Calculated properties

[DFT-PBEsol] GdYIn2Al4 (space group P4/mmm), periodic 1/1 multilayer: bulk modulus B = 72 GPa
[PET-OMat-S (machine-learned potential)] HfTiIr (space group Imma): bulk modulus B = 174 GPa
[PET-OMat-S (machine-learned potential)] Hf2TaNbMn4 (space group P4/mmm), 1 + 1 superlattice: bulk modulus B = 177 GPa
[EAM (force field)] Cu3Ag3Al2 (space group P21/m), periodic 2/2 multilayer: bulk modulus B = 111 GPa
[PET-OMat-S (machine-learned potential)] NbIrSi (space group F-43m): bulk modulus B = 205 GPa
[PET-OMAD-S (machine-learned potential)] ordered Cs1.5Rb0.5KBi (space group P3m1): bulk modulus B = 9 GPa
[DFT-HSE06] NaLaNiCuAs2 (space group P3m1), 1 + 1 superlattice: bulk modulus B = 54 GPa
[DFT-r2SCAN] ordered Sc0.5In0.5N (space group Pmn21), periodic 2/2 multilayer: bulk modulus B = 143 GPa